Computed values

compound  symmetry  case  method  remark  maximum zone-center phonon frequency (no LO-TO splitting) [cm^-1]
Bi4PO4Br  C2/m, no. 12  -  PBE+D3  without LO-TO splitting  467
PtInAl  F-43m, no. 216  (001) plane strained biaxially by +1.2%  PET-OMat-S (machine-learned potential)  without LO-TO splitting  209
Al3GaSe6  R3, no. 146  -  MACE-MPA-0 (machine-learned potential)  without LO-TO splitting  292
Mg4SeTe3  P3m1, no. 156  (0001) plane strained biaxially by +1.5%  GGA-PBE  without LO-TO splitting  288